GGA-PBEsol run on niobium disulphide (NbS2), ultrathin sheet, two layers, turned 180°, S over a hollow finished: density of states within about 0.2 eV of the Fermi level = 0.822 states/eV per atom
MS2 run on GeSb2Se4, ultrathin sheet (remark: doubtful) finished: ionization potential = 4.9 eV
MACE-MPA-0 (machine-learned potential) run on MnFeS2O8 in Amm2, No. 38, 2 + 2 superlattice finished: shear modulus (Hill average) = 28.64 GPa, Young's modulus (Hill average) = 74.35 GPa, Poisson's ratio (Hill average) = 0.298, longitudinal speed of sound in a polycrystal = 5.483 km/s, transverse speed of sound in a polycrystal = 2.941 km/s, elastic Debye temperature = 419.6 K
GGA-PBEsol run on Cu2OSe in C2 finished: formation energy = -0.3 eV/atom